Calculated properties

compound & space group & method & mass density [g/cc] & decomposition energy ΔE_d (compound minus competing phases) [meV atom⁻¹] & cohesive energy [eV atom⁻¹] & DOS(E_F) [per eV per atom] \\
\hline
ScMgPdIn & #216 & r2SCAN meta-GGA & 6.51 & 89 & 3.63 & 0.30 \\